Simulation summary

We ran r2SCAN meta-GGA on Ti4C3N (I-43m) (ISPIN = 1) and found that its ΔEf is -1.3 eV atom⁻¹.
We ran r2SCAN+rVV10 on MgCl6 (C2/m) and found that its ΔEf is -1.0 eV atom⁻¹.
We ran r2SCAN meta-GGA on La3Pt4In4 (Immm) and found that its ΔEf is -1.0 eV atom⁻¹.
When Bi3Ta12MoO36 (P1) is calculated with r2SCAN meta-GGA, the ΔEf is -2.8 eV atom⁻¹.
We ran r2SCAN+U on BaYFeO4 (Pnma) and found that its ΔEf is -3.0 eV atom⁻¹.
We ran r2SCAN meta-GGA on AcNi2 (Fd-3m) and found that its ΔEf is -0.1 eV atom⁻¹.
We ran r2SCAN+rVV10 on LiSn3 (Pm-3m) and found that its ΔEf is -0.1 eV atom⁻¹.
We ran r2SCAN meta-GGA on LiAu7 (Fm-3m) and found that its ΔEf is -0.2 eV atom⁻¹.
When Zr2TaC2 (C2/m) is calculated with r2SCAN meta-GGA, the ΔEf is -0.8 eV atom⁻¹.
When Mg15Hf48GeN16 (Fmm2) is calculated with DFT (PBEsol), the ΔEf is -0.8 eV atom⁻¹.
We ran r2SCAN meta-GGA on Li2Y2B2TeO10 (P2_1/c) and found that its ΔEf is -2.7 eV atom⁻¹.
When Ba2Ca2Zn (I4/mmm) is calculated with r2SCAN+rVV10, the ΔEf is -0.1 eV atom⁻¹.